BaZn2AlGe (I4mm), (100) surface, 6.7 Å film
functional: DFT-HSE06
electron work function: 3.4 eV

Fe2La2O3S2 (I4/mmm), (100)-oriented surface, 7.9 Å thick layer
functional: DFT-r2SCAN
remark: doubtful
electron work function: 3.5 eV

Pd3Au4 (Immm), (010) surface, 9.8 Å film
functional: HSEsol
electron work function: 5.2 eV

Ni4Pt5Fe4 (I4/m), (101)-oriented surface, 3.4 Å thick layer
functional: DFT-r2SCAN
electron work function: 4.6 eV

RhNb (P2/m), (001)-oriented surface, 4.5 Å thick layer
functional: HSE03
electron work function: 4.5 eV

Pd2Ga2Al, (10-10) film, about 11 Å thick (on the ordered crystal's own axes)
functional: DFT-r2SCAN
electron work function: 4.7 eV

AlB2-type YB2 (P6/mmm), (10-11)-oriented surface, 15.9 Å thick layer
functional: r2SCAN+D3(BJ)
electron work function: 3.2 eV

Ga2CuLaMg (I-4m2), (100)-oriented surface, 8.5 Å thick layer
functional: WC
electron work function: 2.8 eV